BN in F-43m, Co on B's site, charge -1, 3 unpaired electrons / DFT-r2SCAN / Co–N interatomic distance (4 closest N neighbours): 1.81 Å / Co–N bond-stretching force constant (4 nearest N neighbours): 19.3 eV/Å²